First-principles data

Calculations on ZrTiCr2N4 (P4/mmm) (1 + 1 superlattice) with TPSS yield a total magnetic moment per atom of 0.65 μB per atom.
Calculations on a two-dimensional (2D) nanosheet of Cl1 Cr1 P1 (180°-twisted bilayer, P-on-P stacking) with DFT (LDA) (remark: doubtful) yield a vacuum work function of 6.30 eV.
With DFT-PBE, we obtain for TaWMo2As4 (Pmm2) a ΔHf of -0.20 eV per atom.
Calculations on BiScO3 (R3m) with DFT-r2SCAN (remark: doubtful: it includes the strain energy of another functional's geometry) yield a ΔHf of -2.56 eV per atom.